First-principles data

B2 CsBr, at 1.5 GPa
functional: DFT (r2SCAN)
a: 4.214 Å
D_calc: 4.724 g/cm³
mean nearest-neighbour distance: 3.649 Å
minimum distance from Br to its nearest neighbors: 3.649 Å
first-shell Br bond distance (max.): 3.649 Å
relative volume change: -7.551 %
observed: CsBr (CsCl type, Pm-3m) at ambient pressure: a = 4.3 Å; CsBr (cubic, Pm-3m) at ambient pressure: density 4.44 g/cm³

InGa2AlSb4 in R3m
functional: DFT (r2SCAN)
ΔH_f: -0.2 eV per atom

Fe in Fm-3m
functional: DFT-PBE
remark: doubtful
incompressibility: 283 GPa
observed: Fe (Im-3m): bulk modulus 172 GPa (polycrystal, 298 K)

BaAl2HfO6 in I-42m
functional: DFT-PBEsol
computed E_g (direct): 3.435 eV

YBaCuFeO5 in P4mm, -1% biaxial strain in the (001) plane
functional: PET-OMat-S (machine-learned potential)
elastic strain energy: 2.382 meV atom⁻¹
avg. in-plane stress (+ = tension): -2.893 GPa

GaAlP2 in P3m1
functional: DFT-PBE
elastic Debye temperature θ_D: 470.3 K

Lu2ScInN4 in I-4m2, -1.5% biaxial strain in the (110) plane
functional: DFT-PBEsol
computed E_g (direct): 0.428 eV

NbCl2Br2 in Cm
functional: optB88-vdW
remark: doubtful: it includes the strain energy of another functional's geometry
ΔH_f: -1.4 eV per atom